crystal; system; theory; remark; ⁷¹Ga QCC (C_Q) [MHz]
amorphous Ga-Zn-O with Ga:Zn = 5:1; "Ga atom (bonded to 3 O and 1 H; to 4 O without the defect; 1.69 Å from the defect) at an O vacancy holding one H (charge +1; as H on metal; the missing O was bonded to 3 Ga; nearest metals Ga at 1.7 Å, Ga at 1.8 Å, Ga at 2.6 Å, Ga at 3.3 Å and Ga at 3.4 Å)"; LAK on r²SCAN geometries; "such values missed their lab check; a learned potential made the glass; includes a lasting rearrangement of the glass"; -21.7